Simulation summary

near-interface oxygen vacancy in a-SiO₂/a-InGaZnO₄, structural model 2, a-InGaZnO₄ side, 0.5 Å from interface 2, local coordination 2 In + 1 Si, Fermi level at the valence band maximum of a-InGaZnO₄, O₂ molecule reference / DFT-HSE06 (remark: one site in one model; the defect moves or rebonds away from this site; not converged with the cell's size; a lower structure may be missing; not checked against measurements) / formation energy (charge +2) -1.49 eV